Formula  Space group  Case  Theory  Remark  Highest zone-center phonon [cm⁻¹]
LaOCl  P4/nmm  at 1.5 GPa  GGA-PBEsol  without LO-TO splitting  466
tetragonal PtMo$_2$W  P4/mmm, no. 123  -  GGA-PBEsol  without LO-TO splitting  234